Simulation summary

crystal & symmetry & functional & calculated band gap [eV] & experiment \\
\hline
La$_{2}$Se$_{3}$ & #164 & HSE & 2.5 & La2Se3 (I-43d): band gap = 2.3 eV \\
NiCu8Au2 & C2/m & r²SCAN & 0.0 & - \\